PBEsol predicts that intermetallic Sc2ZnAl3 [#25] has a volume of 17.6 Å³/atom.
rSCAN predicts that the cesium cadmium phosphide CsCdP [#187] has a volume of 32.6 Å³/atom.
r²SCANh gives SrOs2O6 [P-31m] (+0.5% biaxial strain in the (0001) plane) a volume of 13.8 Å³/atom.
PBEsol gives intermetallic K2AuBi [#63] a theoretical smallest direct gap of 1.026 eV.
PET-OMAD-S (machine-learned potential) predicts that the lithium zirconium ruthenium arsenide LiZrRuAs [#216] has a formation energy of -0.57 eV/atom.
PBEsol predicts that MnZn3Te4 [P-42m] has a bulk modulus of 48 GPa.
PBEsol+DMFT predicts that the tantalum titanium molybdenum sulfide TaTiMoS6 [#156] has a largest lasting moment of a d shell in the paramagnet of 0.047 μB, a largest instantaneous moment of a d shell of 1.755 μB and a mass enhancement of the quasiparticles of 1.012.
HSE06 predicts that GePb2Si2C4Sn [P1] has a longest distance from Sn to its first shell of neighbours of 2.262 Å.